PET-OMat-S (machine-learned potential) run on Ti2Pt3 (Cmcm) (remark: without LO-TO splitting) finished: top optical phonon = 284 cm⁻¹
PET-OMat-S (machine-learned potential) run on BaCd2Pd (Cmcm) finished: energy of formation = -0.48 eV per atom
MACE-MPA-0 (machine-learned potential) run on monoclinic Fe5Ni2 (C2/m, monoclinic) (remark: without LO-TO splitting) finished: top optical phonon = 256 cm⁻¹
r²SCAN run on tetragonal Fe6Cu3PdIr2 (P4/mmm, tetragonal) finished: net moment = 1.57 μB per atom
GGA-PBEsol run on tetragonal ScPt5As (P4/mmm, tetragonal) finished: energy of formation = -0.76 eV per atom
r²SCAN+D3(BJ) run on rhombohedral Sr2SnI6 (R-3m, rhombohedral), at 2 GPa finished: volume = 39.7 Å³ per atom
GGA-PBEsol run on cubic Ir7Co (Fm-3m, cubic) finished: density of states within about 0.2 eV of the Fermi level = 1.151 states/eV per atom, spin polarisation near the Fermi level = 17.32 %, shear modulus (Hill average) = 231.3 GPa, Young's modulus (Hill average) = 569.2 GPa, elastic constant C11 = 591.8 GPa, elastic constant C12 = 231.6 GPa
r²SCAN run on trigonal Pb2CdZnSe4 (P3m1, trigonal) finished: energy of formation = -0.59 eV per atom
r²SCAN+rVV10 run on orthorhombic Mo3VSe8 (Pmm2, orthorhombic) finished: bulk modulus = 50 GPa
GGA-PBEsol run on tetragonal Fe2PbSi (P4/mmm, tetragonal) finished: volume = 14.8 Å³ per atom
HSE run on orthorhombic MgZnGa2Al2O8 (Imm2, orthorhombic), -1.5% biaxial strain in the (001) plane finished: volume = 9.8 Å³ per atom
GGA-PBEsol run on Nb7Ru (I4/mmm) finished: elastic constant C33 = 317.9 GPa, elastic constant C44 = 54.62 GPa, Poisson's ratio (Hill average) = 0.347, longitudinal speed of sound in a polycrystal = 5.644 km/s, transverse speed of sound in a polycrystal = 2.730 km/s, elastic Debye temperature = 356.0 K
DD-r²SCANH run on orthorhombic lanthanum orthotantalate (Pbca, orthorhombic), +2.4% biaxial strain in the (001) plane finished: computed smallest direct gap = 5.197 eV
CHGNet 0.3.0 (machine-learned potential) run on CsScMnI6 (P312), -3% biaxial strain in the (0001) plane finished: energy relative to the unstrained cell = 3.449 meV/atom, mean in-plane stress, positive in tension = -0.370 GPa
SevenNet-0 (machine-learned potential) run on Ti6AlGaN2 (Amm2) (remark: without LO-TO splitting) finished: top optical phonon = 505 cm⁻¹
r²SCAN+D3(BJ) run on trigonal Sb2Ga2SSe5 (P-3m1, trigonal), -0.5% uniaxial strain along [11-20] finished: volume = 23.6 Å³ per atom
rev-vdW-DF2 run on trigonal ZrSn2Se6 (P-31c, trigonal) finished: energy of formation = -0.61 eV per atom
MS-PBEl run on tetragonal Ni4Al (I4/m, tetragonal) finished: volume = 10.9 Å³ per atom
PET-OMat-S (machine-learned potential) run on tetragonal UCu2Si2 (I4/mmm, tetragonal) finished: energy of formation = -0.32 eV per atom
GGA-PBEsol run on orthorhombic Nb5P (Cmmm, orthorhombic) finished: energy of formation = -0.27 eV per atom
GGA-PBEsol run on tetragonal Au2CdSiTe4 (I-42m, tetragonal) (remark: without LO-TO splitting) finished: top optical phonon = 328 cm⁻¹
SevenNet-l3i5 (machine-learned potential) run on cubic Pd3In (Pm-3m, cubic), +1.6% uniaxial strain along [111], other dimensions held finished: energy relative to the unstrained cell = 2.825 meV/atom, uniaxial stress, positive in tension = 3.339 GPa
GGA-PBEsol run on Ru7Ir (I4/mmm) finished: volume = 13.5 Å³ per atom
revTPSS run on tetragonal Mg2SiTe4 (I-42m, tetragonal) finished: energy of formation = -0.51 eV per atom
HLE16 run on orthorhombic SrHgGeSe4 (Ama2, orthorhombic), at 2 GPa finished: hole mass (harmonic mean over directions) = 0.815 m_e
GGA-PBEsol run on orthorhombic ScRhGa (Pnma, orthorhombic) finished: volume = 16.6 Å³ per atom
HSE run on monoclinic Mn2Fe3Co2 (Cm, monoclinic), +1.8% shear strain between [010] and [001] finished: computed band gap = 0.00 eV
GGA-PBEsol run on cubic Sr3CaO (Pm-3m, cubic) finished: Poisson's ratio (Hill average) = 0.316
DFT-LDA run on CaAl2Sb (P4/mmm) (remark: doubtful) finished: mean Fermi velocity = 7.140 10⁵ m/s
HSE run on tetragonal Ni5Co2Sn (I4/mmm, tetragonal), at 2.5 GPa finished: density of states within about 0.2 eV of the Fermi level = 0.365 states/eV per atom, spin polarisation near the Fermi level = -35.60 %, largest spin moment on one atom = 2.256 μB
GGA-PBEsol run on monoclinic BaSrZn4O6 (C2/m, monoclinic) finished: mean electron mass = 0.30 electron masses
HSE run on orthorhombic FePtCo14 (Amm2, orthorhombic) finished: computed band gap = 0.00 eV